{"compound": "NiCa2P", "space_group": "Amm2", "method": "DFT (r2SCAN)", "enthalpy of formation [eV/atom]": -0.76}
{"compound": "AgMnS2O8", "space_group": "C2/m", "method": "r²SCAN+U", "enthalpy of formation [eV/atom]": -1.50}